First-principles data

ordered In0.8Al0.2N (C2/m, No. 12) ((001) biaxial strain, ε = +1%) was studied in PBE+D3, where its mean electron effective mass equals 0.10 electron masses.